tetragonal In₄AsP₂N (space group P-42m) by DFT-PBEsol => energy of mixing from In4AsP3 and In4AsN3 in the P-43m structure 49.07 meV/atom